Calculations on tetragonal PmCu2BS4 [I-42m] with DFT (r2SCAN) yield a mean atomic volume of 16.9 Å3/atom.

With r²SCAN+rVV10, we obtain for cubic CuSn2S4 [Fd-3m] a mean atomic volume of 20.9 Å3/atom.

With rev-vdW-DF2, we obtain for Ag2Br [Cmcm] a mean atomic volume of 23.0 Å3/atom.

Calculations on Mg5ZrAg4In2 [P4/mmm] with DFT (r2SCAN) yield a mean atomic volume of 19.3 Å3/atom.

With DFT (r2SCAN), we obtain for rhombohedral PdAlO2 [R-3m] a mean atomic volume of 10.4 Å3/atom.

With DFT (r2SCAN), we obtain for trigonal LiLuMg18Se16S4 [P3m1] a mean atomic volume of 20.2 Å3/atom.

With r²SCAN+U, we obtain for monoclinic Tl2AgVO4 [C2/c] a mean atomic volume of 20.5 Å3/atom.

With r²SCANh, we obtain for monoclinic BiSbB6O12 [P2] a mean atomic volume of 11.1 Å3/atom.